First-principles data

r2SCANh run on CaBa₂Ge₂O₇ (P-42₁m) finished: total magnetic moment per atom = 0.00 μ_B/atom
r²SCAN run on Mg₃Y₇H₈ (P4/mmm) finished: mass density = 3.81 g cm⁻³, energy relative to competing phases = 3 meV/atom, E_coh per atom = 3.49 eV per atom, DOS(EF) = 0.39 per eV per atom
GGA-PBE run on LiBaF3 (Pm-3m) finished: total magnetic moment per atom = 0.00 μ_B/atom
derived from the RPA on formation and cohesion (on PBEsol's orbitals) run on barium orthotitanate (C2/m) finished: formation energy per oxygen atom in the random phase approximation = -5.60 eV
r2SCAN+rVV10 run on SnAs₂Te₄ (R-3m) finished: mass density = 6.35 g cm⁻³, energy relative to competing phases = 30 meV/atom, E_coh per atom = 2.86 eV per atom
r²SCAN run on InPt₂Sc₂ (P4/mbm) finished: heat of formation = -1.14 eV per atom
derived from r2SCAN and from AFQMC on cohesion (with the RPA's size correction) run on wurtzite beryllium oxide finished: cohesive energy density (CED) by auxiliary-field QMC = 0.905 eV/Å³
r²SCAN run on Rh₂ThB₂ (Fddd) finished: heat of formation = -0.71 eV per atom